DFT results

At the DFT (PBEsol) level, Zr3NbGa2C2 in P3m1 (remark: without LO-TO splitting) shows a top zone-centre optical mode of 601 cm^-1.

According to hybrid DFT (HSE06), Rb2CsKAg4S4 in C2/m (remark: without LO-TO splitting) has a top zone-centre optical mode of 269 cm^-1.

According to AM05, MnRuNiAl in F-43m (remark: without LO-TO splitting) has a top zone-centre optical mode of 335 cm^-1.

According to DFT (PBEsol), Mg3Zn4O7 in R3m (+2% biaxial strain in the (0001) plane) (remark: without LO-TO splitting) has a top zone-centre optical mode of 627 cm^-1.

According to DFT (PBEsol), MgZn2O3 in I-4m2 (remark: without LO-TO splitting) has a top zone-centre optical mode of 579 cm^-1.

According to r2SCAN+D3(BJ), ZrAuBr6 in P-1 (remark: without LO-TO splitting) has a top zone-centre optical mode of 246 cm^-1.

According to DFT (PBEsol), Hf2InC MAX phase in P6_3/mmc (remark: without LO-TO splitting) has a top zone-centre optical mode of 615 cm^-1.

According to r2SCAN+D3(BJ)-ATM, Ti2SiGeO8 in I-4m2 (remark: without LO-TO splitting) has a top zone-centre optical mode of 987 cm^-1.